Calculated properties

According to HSEsol, monoclinic AgCaO2 (C2/m) has a calculated minimum direct band gap of 1.46 eV, a calculated band gap with SOC of 1.16 eV, a mass density of 5.72 g cm⁻³ and an energy above the lowest-energy combination of other phases of -2 meV per atom.